Computed values

PbZn5S6 (P3m1, trigonal) was studied in PBEsol, where its hole conductivity effective mass (directional harmonic mean) equals 0.536 mₑ.
aluminum niobate (AlNbO4) (P-4m2, tetragonal) was studied in WC (remark: doubtful), where its hole conductivity effective mass (directional harmonic mean) equals 1.069 mₑ.